Calculated properties

Formula & Space group & System & Method & Remark & Cleavage energy [J/m²] \\
\hline
WMoS3Se & Pm & sheet, 2 layers & PBE+D3(BJ) & - & 0.58 \\
3R-molybdenum diselenide & - & two-dimensional crystal, 1L & PET-OMat-S+D3(BJ) (machine-learned potential) & - & 0.55 \\
TiHf$_3$S$_8$ & No. 10 & two-dimensional crystal, layer count 2 & r2SCAN+D3(BJ) & - & 0.37 \\
NbW$_3$Se$_2$Te$_6$ & No. 6 & two-dimensional crystal, layer count 2 & PBE+D3(BJ) & - & 0.61 \\
WSSe & No. 8 & two-dimensional crystal, layer count 3 & PBE+D3(BJ) & - & 0.58 \\
NbWMo2S8 & Cm & sheet, 1 layer & PBE+D3(BJ) & - & 0.59 \\
BiSbS$_3$ & No. 12 & two-dimensional crystal, layer count 2 & PBE+D3(BJ) & - & 0.35 \\
SnCuO$_2$ & No. 99 & two-dimensional crystal, layer count 2 & LDA & - & 0.24 \\
titanium disulfide & No. 164 & two-dimensional crystal, layer count 5 & PBE+D3(BJ) & - & 0.57 \\
AuI & P42/ncm & sheet, 3 layers & PET-OMAD-S+D3(BJ) (machine-learned potential) & - & 0.60 \\
rhombohedral Sb2Se3 & R-3m & sheet, 2 layers & PBE+D3(BJ) & - & 0.42 \\
ZnGeSb$_2$ & No. 115 & two-dimensional crystal, 1L & rev-vdW-DF2 & doubtful & 0.56 \\
beta-gallium(II) sulfide & No. 194 & two-dimensional crystal, layer count 4 & PBE+D3(BJ) & - & 0.30 \\
H$_4$FeMnO$_4$ & No. 10 & two-dimensional crystal, 1L & rVV10 & not the ground state & 0.60 \\
MoSeTe & No. 160 & two-dimensional crystal, 1L & SevenNet-0+D3(BJ) (machine-learned potential) & - & 0.55 \\
PtHfS$_4$ & No. 10 & two-dimensional crystal, layer count 2 & r2SCAN+D3(BJ) & doubtful: the cells may differ in a second way, such as a distortion that only some of them made, so their differences needn't come from the stated change & 0.32 \\
GeCrTe3 & R-3 & sheet, 2 layers & r2SCAN+D3(BJ) & - & 0.34 \\
24H-cadmium iodide & No. 156 & two-dimensional crystal, 1L & PBE+D3(BJ) & - & 0.22 \\
PtSTe & P63mc & sheet, 5 layers & PBE+D3(BJ) & - & 0.97 \\
Bi$_2$SeTe$_2$ & No. 160 & two-dimensional crystal, 1L & optB88-vdW & - & 0.39 \\
MgSn$_2$O$_3$ & No. 67 & two-dimensional crystal, 1L & rev-vdW-DF2 & - & 0.25 \\
InSe & R3m & sheet, 2 layers & optB88-vdW & - & 0.32 \\
ScSbSe$_2$Te & No. 160 & two-dimensional crystal, 1L & LDA & - & 0.32 \\
Ge$_4$S$_2$SeTe & No. 6 & two-dimensional crystal, 1L & rev-vdW-DF2 & - & 0.55 \\
r-BN & R3m & sheet, 2 layers & vdW-DF-C09 & - & 0.63 \\
ZrHf$_3$S$_8$ & No. 12 & two-dimensional crystal, 1L & SevenNet-l3i5+D3(BJ) (machine-learned potential) & - & 0.38 \\
WSTe & No. 160 & two-dimensional crystal, layer count 4 & PBE+D3(BJ) & - & 0.87 \\
YCI & No. 12 & two-dimensional crystal, 1L & optB88-vdW & - & 0.33 \\
3R-tungsten disulfide & No. 160 & two-dimensional crystal, layer count 2 & PBE+D3(BJ) & - & 0.57 \\
3R-molybdenum disulfide & - & two-dimensional crystal, 1L & LDA & - & 0.21 \\
CuLiBr$_2$ & No. 115 & two-dimensional crystal, layer count 2 & SevenNet-l3i5+D3(BJ) (machine-learned potential) & - & 0.35 \\
antimony trisulfide & No. 12 & two-dimensional crystal, layer count 2 & PBE+D3(BJ) & - & 0.32 \\